- vacuum-separated ZrO2 (001) slab containing 6 cation planes and constructed from the non-centrosymmetric orthorhombic structure (space group Pca2_1), polar along c, 1×2 in-plane supercell, 2 ion pairs adsorbed (OH⁻ on the positive side, H⁺ on the negative side), 1 substitutional beryllium on zirconium sites and 1 oxygen vacancy per 53 Å² supercell, dopants in the cation plane nearest the negative polar surface: r2SCAN+rVV10 (remark: not checked against measurements) ΔE_sol per Be, B4 BeO → m-ZrO2 0.262 eV per Be